First-principles data

| Formula | Case | Method | Remark | Result |
|---|---|---|---|---|
| amorphous oxide of In and Zn in the atomic ratio 1:1 | In atom (neighbours O at 2.07, 2.11, 2.16, 2.16 and 2.25 Å; nearest metal Zn at 2.91 Å; 5.29 Å from the defect) at an O vacancy (charge +1; the missing O was bonded to 2 In and 3 Zn; nearest metals Zn at 1.9 Å, In at 2.2 Å, Zn at 2.4 Å, Zn at 2.6 Å and In at 2.6 Å) | r2SCAN | a learned potential made the glass; it may ionize in a larger cell; this form is never the stable one in HSE06 | local s spin magnetization inside the PAW sphere 0.003 electrons; p contribution to the atom's net spin in its projector augmented-wave (PAW) sphere 0.002 electrons; local d spin magnetization in the PAW sphere 0.001 electrons |
| amorphous oxide of Ga and Zn in the atomic ratio 1:1 | Zn atom (neighbours O at 1.92, 1.98, 1.99 and 2.05 Å; H at 1.79 Å; nearest metal Ga at 2.96 Å; 1.79 Å from the defect) at interstitial H (charge 0; as H on metal; nearest metals Zn at 1.8 Å, Zn at 1.9 Å, Zn at 2.2 Å, Zn at 2.6 Å and Zn at 2.8 Å) | LAK on r²SCAN geometries | a learned potential made the glass; the structure isn't a minimum in HSE06; this form is never the stable one in HSE06 | local s spin magnetization inside the PAW sphere -0.010 electrons; p contribution to the atom's net spin in its projector augmented-wave (PAW) sphere -0.003 electrons; local d spin magnetization in the PAW sphere 0.089 electrons |
| amorphous oxide of Ga and Zn in the atomic ratio 1:2 | Zn atom (neighbours O at 1.89, 2.01, 2.07 and 2.14 Å; nearest metal Zn at 2.79 Å; 2.21 Å from the defect) at an O vacancy (charge +1; the missing O was bonded to 2 Ga and 1 Zn; nearest metals Ga at 1.7 Å, Ga at 1.7 Å, Zn at 2.2 Å, Zn at 2.7 Å and Zn at 3.6 Å) | r2SCAN | a learned potential made the glass; this form is never the stable one in HSE06 | local s spin magnetization inside the PAW sphere -0.001 electrons; p contribution to the atom's net spin in its projector augmented-wave (PAW) sphere 0.002 electrons; local d spin magnetization in the PAW sphere 0.007 electrons |
| a-InGaZnO (In:Ga:Zn = 5:1:3) | In atom (neighbours O at 2.03, 2.07, 2.17, 2.23 and 2.25 Å; nearest metal In at 3.01 Å; 2.63 Å from the defect) at an O vacancy (charge +1; the missing O was bonded to 4 In; nearest metals In at 2.0 Å, In at 2.4 Å, In at 2.6 Å, In at 2.6 Å and Zn at 3.3 Å) | r2SCAN | a learned potential made the glass; it may ionize in a larger cell | local s spin magnetization inside the PAW sphere 0.003 electrons; p contribution to the atom's net spin in its projector augmented-wave (PAW) sphere 0.004 electrons; local d spin magnetization in the PAW sphere 0.005 electrons |
| amorphous In-Ga-Zn oxide (In:Ga:Zn = 5:1:6) | Ga atom (neighbours O at 1.80, 1.82 and 1.86 Å; nearest metal Zn at 3.03 Å; 1.72 Å from the defect) with the most spin in its sphere at an O vacancy (charge +1; the missing O was bonded to 1 In, 1 Ga and 2 Zn; nearest metals Ga at 1.7 Å, Zn at 1.8 Å, Zn at 2.0 Å, In at 2.6 Å and Zn at 3.3 Å) | r2SCAN | a learned potential made the glass; this form is never the stable one in HSE06 | local s spin magnetization inside the PAW sphere 0.031 electrons; p contribution to the atom's net spin in its projector augmented-wave (PAW) sphere 0.063 electrons; local d spin magnetization in the PAW sphere 0.013 electrons |
| a-InGaZnO (In:Ga:Zn = 1:3:2) | O atom (neighbours Ga at 1.83 Å (which has 4 O), Zn at 1.97 Å (4 O), In at 2.16 Å (4 O); 4.45 Å from the defect) at an O vacancy holding one H (charge 0; as H on metal; the missing O was bonded to 1 In, 1 Ga and 2 Zn; nearest metals Ga at 1.6 Å, Zn at 1.9 Å, In at 2.6 Å, Zn at 2.6 Å and Zn at 3.6 Å) | r2SCAN | a learned potential made the glass; it may ionize in a larger cell; this form is never the stable one in HSE06 | local s spin magnetization inside the PAW sphere 0.009 electrons; p contribution to the atom's net spin in its projector augmented-wave (PAW) sphere 0.056 electrons |
| amorphous oxide of In and Ga in the atomic ratio 1:1 | In atom (neighbours O at 2.14, 2.15, 2.16, 2.18, 2.18 and 2.24 Å; nearest metal Ga at 3.04 Å; 4.72 Å from the defect) at an O vacancy (charge +1; the missing O was bonded to 2 In and 1 Ga; nearest metals Ga at 1.7 Å, In at 1.9 Å, In at 2.7 Å, Ga at 3.1 Å and Ga at 3.2 Å) | r2SCAN | a learned potential made the glass; this form is never the stable one in HSE06 | local s spin magnetization inside the PAW sphere 0.002 electrons; p contribution to the atom's net spin in its projector augmented-wave (PAW) sphere 0.002 electrons; local d spin magnetization in the PAW sphere 0.001 electrons |
| Ga2O3 with an amorphous structure | Ga atom (neighbours O at 1.82, 1.83, 1.86 and 1.89 Å; nearest metal Ga at 2.96 Å; 2.49 Å from the defect) at interstitial H (charge 0; as H on metal; nearest metals Ga at 1.8 Å, Ga at 2.5 Å, Ga at 2.5 Å, Ga at 2.8 Å and Ga at 3.0 Å) | r2SCAN | a learned potential made the glass; this form is never the stable one in HSE06 | local s spin magnetization inside the PAW sphere -0.004 electrons; p contribution to the atom's net spin in its projector augmented-wave (PAW) sphere -0.006 electrons; local d spin magnetization in the PAW sphere 0.000 electrons |
| amorphous oxide of In and Zn in the atomic ratio 2:1 | O atom (neighbours In at 2.19 Å (which has 6 O), Zn at 2.21 Å (4 O), In at 2.24 Å (5 O), In at 2.27 Å (6 O), In at 2.41 Å (4 O); 2.98 Å from the defect) at an O vacancy (charge +1; the missing O was bonded to 3 In and 1 Zn; nearest metals In at 1.8 Å, In at 2.2 Å, Zn at 2.2 Å, In at 2.8 Å and In at 3.6 Å) | LAK on r²SCAN geometries | a learned potential made the glass; it may ionize in a larger cell; this form is never the stable one in HSE06 | local s spin magnetization inside the PAW sphere 0.008 electrons; p contribution to the atom's net spin in its projector augmented-wave (PAW) sphere 0.059 electrons |
| amorphous In-Ga-Zn oxide (In:Ga:Zn = 1:3:6) | O atom (neighbours Ga at 1.82 Å (which has 4 O), Zn at 1.89 Å (4 O), Zn at 1.92 Å (4 O); 3.0 Å from the defect) at an O vacancy (charge +1; the missing O was bonded to 1 Ga and 2 Zn; nearest metals Zn at 1.8 Å, Ga at 1.8 Å, Ga at 2.8 Å, Zn at 2.9 Å and Zn at 3.4 Å) | HSE06 on r²SCAN geometries | a learned potential made the glass; it may ionize in a larger cell; this form is never the stable one in HSE06 | local s spin magnetization inside the PAW sphere 0.003 electrons; p contribution to the atom's net spin in its projector augmented-wave (PAW) sphere 0.036 electrons |
| amorphous oxide of In and Zn in the atomic ratio 5:1 | O atom (neighbours Zn at 2.02 Å (which has 5 O), In at 2.13 Å (5 O), In at 2.17 Å (6 O), In at 2.18 Å (6 O); 2.68 Å from the defect) at interstitial H (charge 0; as H on metal; nearest metals In at 2.0 Å, In at 2.1 Å, Zn at 3.1 Å, In at 3.2 Å and In at 3.5 Å) | LAK on r²SCAN geometries | a learned potential made the glass; the structure isn't a minimum in HSE06; this form is never the stable one in HSE06 | local s spin magnetization inside the PAW sphere 0.002 electrons; p contribution to the atom's net spin in its projector augmented-wave (PAW) sphere 0.053 electrons |
| amorphous oxide of In and Ga in the atomic ratio 1:2 | Ga atom (neighbours O at 1.81, 1.84, 1.88 and 1.89 Å; nearest metal In at 3.01 Å; 1.97 Å from the defect) at an O vacancy (charge +1; the missing O was bonded to 3 Ga; nearest metals Ga at 1.9 Å, Ga at 2.0 Å, Ga at 2.5 Å, In at 3.2 Å and Ga at 3.3 Å) | r2SCAN | a learned potential made the glass; it may ionize in a larger cell; this form is never the stable one in HSE06 | local s spin magnetization inside the PAW sphere 0.006 electrons; p contribution to the atom's net spin in its projector augmented-wave (PAW) sphere 0.006 electrons; local d spin magnetization in the PAW sphere 0.004 electrons |
| low-density a-InGaZnO4 (ρ = 5.24 g/cm³) | O atom (neighbours Ga at 1.81 Å (which has 3 O), Zn at 1.94 Å (4 O), Zn at 1.95 Å (4 O); 2.88 Å from the defect) at an O vacancy (charge +1; the missing O was bonded to 2 Ga and 1 Zn; nearest metals Ga at 1.7 Å, Ga at 1.8 Å, Zn at 3.3 Å, Ga at 3.9 Å and In at 3.9 Å) | LAK on r²SCAN geometries | a learned potential made the glass; this form is never the stable one in HSE06 | local s spin magnetization inside the PAW sphere 0.005 electrons; p contribution to the atom's net spin in its projector augmented-wave (PAW) sphere 0.057 electrons |
| a-InGaZnO (In:Ga:Zn = 2:3:1) | In atom (neighbours O at 2.09, 2.13, 2.14, 2.15 and 2.30 Å; nearest metal Ga at 3.18 Å; 4.09 Å from the defect) at an O vacancy (charge +1; the missing O was bonded to 1 In and 2 Ga; nearest metals Ga at 1.7 Å, In at 2.1 Å, Ga at 2.6 Å, Ga at 2.6 Å and Ga at 3.4 Å) | r2SCAN | a learned potential made the glass; this form is never the stable one in HSE06 | local s spin magnetization inside the PAW sphere 0.001 electrons; p contribution to the atom's net spin in its projector augmented-wave (PAW) sphere 0.000 electrons; local d spin magnetization in the PAW sphere 0.000 electrons |
| amorphous oxide of In and Zn in the atomic ratio 1:3 | In atom (neighbours O at 2.09, 2.09, 2.18, 2.20 and 2.22 Å; nearest metal Zn at 2.96 Å; 4.6 Å from the defect) at interstitial H (charge 0; as H on metal; nearest metals Zn at 1.6 Å, Zn at 1.7 Å, Zn at 2.8 Å, In at 2.9 Å and Zn at 3.4 Å) | LAK on r²SCAN geometries | a learned potential made the glass; the structure isn't a minimum in HSE06; this form is never the stable one in HSE06 | local s spin magnetization inside the PAW sphere -0.002 electrons; p contribution to the atom's net spin in its projector augmented-wave (PAW) sphere -0.002 electrons; local d spin magnetization in the PAW sphere 0.000 electrons |
| amorphous oxide of In and Ga in the atomic ratio 1:5 | O atom (neighbours Ga at 1.77 Å (which has 3 O), Ga at 1.78 Å (4 O); 2.85 Å from the defect) at an O vacancy holding two H (charge +1; as H2; the missing O was bonded to 1 In and 2 Ga; nearest metals Ga at 1.9 Å, Ga at 2.2 Å, In at 2.4 Å, Ga at 3.3 Å and Ga at 3.6 Å) | r2SCAN | a learned potential made the glass; this form is never the stable one in HSE06 | local s spin magnetization inside the PAW sphere 0.003 electrons; p contribution to the atom's net spin in its projector augmented-wave (PAW) sphere 0.071 electrons |
| a-InGaZnO (In:Ga:Zn = 1:4:1) | Zn atom (neighbours O at 1.91, 1.96 and 1.96 Å; nearest metal Ga at 2.61 Å; 4.74 Å from the defect) at an O vacancy holding one H (charge 0; as H on metal; the missing O was bonded to 1 In, 1 Ga and 2 Zn; nearest metals Zn at 1.7 Å, Zn at 1.9 Å, Ga at 2.2 Å, In at 2.4 Å and Ga at 3.5 Å) | r2SCAN | a learned potential made the glass; this form is never the stable one in HSE06 | local s spin magnetization inside the PAW sphere 0.040 electrons; p contribution to the atom's net spin in its projector augmented-wave (PAW) sphere 0.052 electrons; local d spin magnetization in the PAW sphere 0.020 electrons |
| a-InGaZnO (In:Ga:Zn = 10:1:1) | In atom (neighbours O at 2.08, 2.09, 2.14, 2.26 and 2.28 Å; nearest metal In at 3.20 Å; 2.19 Å from the defect) at an O vacancy (charge +1; the missing O was bonded to 4 In; nearest metals In at 2.2 Å, In at 2.2 Å, In at 2.3 Å, In at 2.3 Å and In at 3.4 Å) | r2SCAN | a learned potential made the glass; it may ionize in a larger cell; this form is never the stable one in HSE06 | local s spin magnetization inside the PAW sphere 0.014 electrons; p contribution to the atom's net spin in its projector augmented-wave (PAW) sphere 0.013 electrons; local d spin magnetization in the PAW sphere 0.005 electrons |
| a-InGaZnO (In:Ga:Zn = 1:1:2) | O atom (neighbours Ga at 1.91 Å (which has 4 O), Zn at 1.93 Å (3 O), Zn at 2.01 Å (4 O); 3.32 Å from the defect) at an O vacancy (charge +1; the missing O was bonded to 1 In, 1 Ga and 2 Zn; nearest metals Zn at 1.7 Å, Zn at 2.0 Å, In at 2.3 Å, Ga at 2.9 Å and Ga at 3.7 Å) | HSE06 on r²SCAN geometries | a learned potential made the glass; this form is never the stable one in HSE06 | local s spin magnetization inside the PAW sphere 0.004 electrons; p contribution to the atom's net spin in its projector augmented-wave (PAW) sphere 0.039 electrons |
| amorphous oxide of Ga and Zn in the atomic ratio 2:1 | O atom (neighbours Ga at 1.91 Å (which has 3 O), Ga at 1.98 Å (4 O), Zn at 2.09 Å (4 O), Zn at 2.28 Å (4 O); 3.56 Å from the defect) at an O vacancy holding one H (charge 0; as H on metal; the missing O was bonded to 2 Ga and 1 Zn; nearest metals Ga at 1.7 Å, Ga at 2.1 Å, Zn at 2.2 Å, Ga at 3.1 Å and Ga at 3.3 Å) | r2SCAN | a learned potential made the glass; it may ionize in a larger cell; this form is never the stable one in HSE06 | local s spin magnetization inside the PAW sphere 0.013 electrons; p contribution to the atom's net spin in its projector augmented-wave (PAW) sphere 0.068 electrons |
| a-InGaZnO (In:Ga:Zn = 1:2:1) | Ga atom (neighbours O at 1.87, 1.88, 1.90 and 2.02 Å; nearest metal Zn at 2.83 Å; 1.85 Å from the defect) at an O vacancy holding one H (charge 0; as H on metal; the missing O was bonded to 1 In and 2 Ga; nearest metals In at 1.7 Å, Ga at 1.8 Å, In at 2.7 Å, Ga at 2.8 Å and Ga at 3.3 Å) | HSE06 on r²SCAN geometries | a learned potential made the glass; it may ionize in a larger cell; this form is never the stable one in HSE06 | local s spin magnetization inside the PAW sphere 0.046 electrons; p contribution to the atom's net spin in its projector augmented-wave (PAW) sphere 0.043 electrons; local d spin magnetization in the PAW sphere 0.013 electrons |
| a-InGaZnO (In:Ga:Zn = 2:1:1) | Ga atom (neighbours O at 1.81, 1.81 and 1.85 Å; nearest metal Zn at 2.62 Å; 2.45 Å from the defect) with the most spin in its sphere at an O vacancy holding one H (charge 0; as H on metal; the missing O was bonded to 3 In and 1 Ga; nearest metals In at 1.8 Å, In at 2.4 Å, Ga at 2.5 Å, In at 3.5 Å and In at 3.6 Å) | LAK on r²SCAN geometries | a learned potential made the glass; this form is never the stable one in HSE06 | local s spin magnetization inside the PAW sphere 0.054 electrons; p contribution to the atom's net spin in its projector augmented-wave (PAW) sphere 0.089 electrons; local d spin magnetization in the PAW sphere 0.017 electrons |
| amorphous Ga-Zn oxide (Ga:Zn = 5:1) | Ga atom (neighbours O at 1.86, 1.86, 1.88 and 1.89 Å; nearest metal Ga at 3.09 Å; 4.24 Å from the defect) at an O vacancy (charge +1; the missing O was bonded to 2 Ga and 2 Zn; nearest metals Ga at 1.8 Å, Zn at 2.0 Å, Zn at 2.2 Å, Ga at 2.3 Å and Ga at 3.2 Å) | HSE06 on r²SCAN geometries | a learned potential made the glass; this form is never the stable one in HSE06 | local s spin magnetization inside the PAW sphere 0.004 electrons; p contribution to the atom's net spin in its projector augmented-wave (PAW) sphere 0.002 electrons; local d spin magnetization in the PAW sphere 0.001 electrons |
| amorphous In-Ga-Zn oxide (In:Ga:Zn = 2:1:2) | O atom (neighbours Ga at 1.90 Å (which has 5 O), Ga at 1.92 Å (4 O), Zn at 2.11 Å (4 O), Zn at 2.22 Å (5 O); H at 2.15 Å; 2.15 Å from the defect) at interstitial H (charge 0; as H on metal; nearest metals Zn at 1.7 Å, Ga at 2.0 Å, In at 2.9 Å, In at 3.0 Å and Ga at 3.2 Å) | HSE06 on r²SCAN geometries | a learned potential made the glass; the structure isn't a minimum in HSE06; this form is never the stable one in HSE06 | local s spin magnetization inside the PAW sphere 0.005 electrons; p contribution to the atom's net spin in its projector augmented-wave (PAW) sphere 0.114 electrons |